DFT results

Mg2BeCd3Se6 (magnesium beryllium cadmium selenide) (space group P3m1, No. 156)
functional: LMBJ
hole conductivity effective mass (directional harmonic mean): 0.583 mₑ

C6H4ClN3 (space group P-1, No. 2)
functional: rVV10
remark: doubtful
hole conductivity effective mass (directional harmonic mean): 4.204 mₑ

BaAl2Ga2O7 (barium aluminum gallium oxide) (space group P63/m, No. 176), at 4.5 gigapascals
functional: PBEsol
hole conductivity effective mass (directional harmonic mean): 2.158 mₑ
isotropic shear modulus μ (Hill approximation): 77.17 GPa
Young's modulus E in the Hill approximation: 201.3 GPa
C11: 270.5 GPa
C12: 137.2 GPa

intermetallic NaBaZnBi (space group F-43m, No. 216)
functional: LDA
remark: doubtful
hole conductivity effective mass (directional harmonic mean): 0.196 mₑ

YBrClI (space group P-1, No. 2), uniaxially strained by +0.5% along [010]
functional: LDA
hole conductivity effective mass (directional harmonic mean): 3.330 mₑ

SrLa2ZrO6 (space group R-3)
functional: LAK
hole conductivity effective mass (directional harmonic mean): 1.769 mₑ

C10H8N6 (space group P21), at 1 GPa
functional: LDA
hole conductivity effective mass (directional harmonic mean): 5.588 mₑ

SiO2 (space group Cc)
functional: r2SCAN
remark: doubtful
hole conductivity effective mass (directional harmonic mean): 2.339 mₑ

NaAlSe2 (sodium aluminum selenide) (space group P-3m1, No. 164)
functional: mTASK
hole conductivity effective mass (directional harmonic mean): 0.645 mₑ

C4H10NO5Re (space group Pca21, No. 29), at 0.5 gigapascals
functional: rVV10
remark: doubtful
hole conductivity effective mass (directional harmonic mean): 6.751 mₑ

Ga2AlP2As (space group Pmm2, No. 25)
functional: PBEsol
hole conductivity effective mass (directional harmonic mean): 0.221 mₑ

face-centered cubic Ar, at 3 gigapascals
functional: SCAN
remark: doubtful
hole conductivity effective mass (directional harmonic mean): 1.831 mₑ

InGa5P6 (indium gallium phosphide) (space group Pmm2, No. 25)
functional: LDA
hole conductivity effective mass (directional harmonic mean): 0.223 mₑ

KInP2S7 (space group C2, No. 5), at 0.5 gigapascals
functional: HSE06
remark: doubtful
hole conductivity effective mass (directional harmonic mean): 1.283 mₑ

Fe2As2N3Br3 (space group P1, No. 1)
functional: MS0
remark: doubtful
hole conductivity effective mass (directional harmonic mean): 0.916 mₑ

NaSr2Fe2N3 (sodium strontium iron nitride) (space group C2/c, No. 15), ε = -4.5% along [100], all other strain components zero
functional: r2SCAN
hole conductivity effective mass (directional harmonic mean): 1.237 mₑ
largest local magnetic moment (spin contribution): 2.636 Bohr magnetons
E_strain: 10.30 meV atom⁻¹
uniaxial stress (+ tensile, − compressive): -4.449 GPa